| compound | space group | case | functional | remark | result |
|---|---|---|---|---|---|
| orthorhombic ordered MnSe₀.₅Te₀.₅ | Pmmn, #59 | on the lattice of Cd2SeTe | rSCAN | - | density of states within about 0.2 eV of the Fermi level 0.079 states/eV per atom; spin polarisation near the Fermi level 99.52 %; largest spin moment on one atom 4.535 μB |
| trigonal Ge1 Ni1 S3 | P3̄1m, #162 | - | LDA | doubtful | density of states within about 0.2 eV of the Fermi level 0.754 states/eV per atom |
| tetragonal Mo1 Ru3 Si2 | P4/mmm, #123 | - | LDA | - | density of states within about 0.2 eV of the Fermi level 0.419 states/eV per atom |
| tetragonal ordered Cd₀.₅Hg₀.₅Se | P4/mmm, #123 | on the lattice of CdHgS2 | HSE03 | - | density of states within about 0.2 eV of the Fermi level 0.210 states/eV per atom; mean Fermi velocity 7.322 10⁵ m/s |
| trigonal Hf3 S4 Se1 Te1 | P3m1, #156 | +0.8% biaxial strain in the (0001) plane | HSE06+D3(BJ) | - | density of states within about 0.2 eV of the Fermi level 0.144 states/eV per atom |
| Ru5Co | Cmmm | - | r²SCAN | - | density of states within about 0.2 eV of the Fermi level 1.035 states/eV per atom |
| triclinic ordered Zn₀.₅Cd₀.₅Bi₄ | P1̄, #2 | - | PBEsol | doubtful | density of states within about 0.2 eV of the Fermi level 0.361 states/eV per atom |
| Pd7In | I4/mmm | -3% uniaxial strain along [001] | PBEsol | - | density of states within about 0.2 eV of the Fermi level 1.283 states/eV per atom; uniaxial stress, positive in tension -2.317 GPa |